First-principles data

Within DFT-LDA, InGaAl2N4 (space group R3m) (-2.4% biaxial strain in the (0001) plane) is found to have a cell volume per atom of 11.2 Å³ per atom.